Simulation summary

## Ti_Ir defect 0.8 Å beneath the Si-terminated (011) surface of IrSi, c > a > b cell setting
r²SCAN+rVV10 on rescaled rev-vdW-DF2 geometries results
remark: the same calculation in rev-vdW-DF2 missed its lab check on pure metals
E_f(Ti_Ir) with respect to solid Ti and Ir: 0.04 eV
segregation energy E_seg with respect to the same type of site at a depth of 3.5 Å (negative if this site is favoured): 0.13 eV

## aqueous conversion of C6H8NO6⁻ (singlet, protonated at amine N and carboxyl O) to C6H8NO6⁻ (singlet, closed by a hydrogen bond from an acidic OH to another of its oxygens, protonated at amine N and carboxyl O), ligand, in any protonation state: nitrilotriacetate
r²SCAN-D4/SMD//B3LYP-D4 with no outer waters results
remark: not checked against measurements
standard Gibbs energy change (ΔG°, 25 °C): 1.0 kJ mol⁻¹

## β-phase Si3N4(0001) covered by 6.0 OH and 6.0 NH per nm², ethanol adsorbed, slab cell with a surface area of 1.50 nm²
r²SCAN+rVV10 results
remark: not checked against measurements; the slab has a lower form
ΔE_ads for the molecularly adsorbed state (negative = stable): -0.79 eV

## layered hexagonal GaN (layers constrained to be planar) co-doped with 4.17% Be on the cation sublattice and 4.17% O on the anion sublattice, fully relaxed Ga46Be2N46O2 supercell, one special quasi-random structure
LDA results
remark: not checked against measurements
relative energy (wurtzite phase = 0): 461.5 meV per formula unit

## alpha-quartz SiO2, Ge–vacancy defect pair (Ge_Si–V_Si), charge 0, atom: Ge with 4 O at 1.72 to 1.81 Å, part of the defect
r²SCAN ΔSCF results
remark: such values missed their lab check
Ge 2p XPS chemical shift vs. Ge on the Si site (q = 0): 0.26 eV
initial-state component of the Ge 2p XPS chemical shift, referenced to germanium substituting for silicon in the 0 charge state: 0.38 eV
final-state screening term in ΔEB(Ge 2p) relative to Ge_Si(q = 0): -0.12 eV

## one Hf atom on a free-standing 1H-WSe2 monolayer with a top-bottom Se vacancy pair at the closest possible separation, at the site where it adsorbs
r²SCAN+rVV10 results
remark: this method missed its lab check
magnitude of z relative to the sheet midplane: 1.98 Å

## Ru(OH)(ads) → Ru(ads) + OH(ads) on Ru(10-15)
r²SCAN+rVV10//rev-vdW-DF2 results
remark: this method puts whole depositions too far uphill
reaction energy for separately adsorbed reactants and products: -0.05 eV

## a free-standing (100) film of 4 cation layers cut from polar orthorhombic (Pca21) Hf0.5Zr0.5O2, polar axis c, Hf and Zr in alternate planes, bare
r²SCAN+rVV10 results
remark: not checked against measurements
bulk energy of the parent phase with respect to monoclinic P21/c bulk: 38.7 meV per cation